First-principles data

otherwise H-saturated Si(110), reaction H2Se(g) → SeH* + H* (dissociative adsorption) at two bonded surface atoms (bare Si and bare Si), 1.25 nm² supercell by r²SCAN+rVV10 => Se-Si distance at the transition state (a bond that the reaction forms) 2.48 Å, H-Si distance at the transition state (a bond that the reaction forms) 2.35 Å, Se-H distance at the transition state (a bond that the reaction breaks) 1.56 Å, lower bound on the transition state's imaginary frequency 179 cm-1